{"compound": "wurtzite gallium nitride", "space_group": "P6_3mc", "system": "Ge-F pair (Ge_Ga–F_i), charge 0, atom: N with 1 Ge at 1.92 Å and 3 Ga at 1.98 Å, 1.9 Å from the defect", "method": "HSE06 ΔSCF on r²SCAN geometries", "remark": "such values missed their lab check", "change in nitrogen 1s binding energy from its perfect-crystal value [eV]": 0.42}
{"compound": "surface-hydroxylated m-HfO2(-111) (2.3 OH_t and 2.3 OH_br per nm²)", "system": "N atom (bonded to 2 C and Zr, and to Hf of the surface; one of 2 alike) of intact adsorbed Zr(NMe2)4, adsorbed at a surface density of 0.76 × 10¹⁴ per cm²", "method": "HSE06 ΔSCF on r²SCAN+rVV10 geometries", "remark": "not checked against measurements; at best metastable, as a reacted form is lower", "N 1s binding energy shift with respect to N bound to 2 C and one Zr in gas-phase TDMAZr [eV]": -0.04}
{"compound": "hydroxylated α-cristobalite SiO2(101) (single silanols, 4.9 OH/nm²)", "system": "N atom (in C16H41N4Nb; bonded to C and Nb) of reacted Nb(NtBu)(NEt2)3 (turned into C16H41N4Nb (with H2 from the slab, on O)), adsorbed at a surface density of 0.61 × 10¹⁴ per cm²", "method": "PBEsol ΔSCF on r²SCAN+rVV10 geometries", "remark": "not checked against measurements; other products may be lower", "core-level N 1s binding-energy shift (relative to N bonded to C and Nb in gaseous Nb(NtBu)(NEt2)3) [eV]": 1.38}
{"compound": "bare Ru(0001)", "system": "N atom (in C8H24N4Ta; bonded to 2 C and Ta) of the adsorbed product of the step Ta(NMe2)5 → Ta(NMe2)4* + NMe2*, coverage 0.99 per nm²", "method": "r²SCAN ΔSCF on r²SCAN+rVV10 geometries", "remark": "not checked against measurements; the product may have lower forms; the hole is probably overscreened in this small cell; a charge-transfer final state, so the main line may lie higher", "N 1s binding energy plus the adsorbate-free surface's work function, minus the mean 1s binding energy of the inequivalent N atoms bonded to 2 C and Ta in gas-phase Ta(NMe2)5 [eV]": 0.42, "final-state (screening) part of the N 1s shift (relative to N bonded to 2 C and Ta in gaseous Ta(NMe2)5, the mean over its unlike such atoms, after adding the adsorbate-free surface's work function) [eV]": -1.64}